Simulation summary

compound; symmetry; theory; remark; excess enthalpy over a mechanical mixture of R3m Bi3SbSe2Te4 and R3m As3SbSe2Te4 [meV atom⁻¹]
monoclinic As5BiSb2Se4Te8; #6; MACE-MPA-0 (machine-learned potential); doubtful: it includes the strain energy of another functional's geometry; 5.448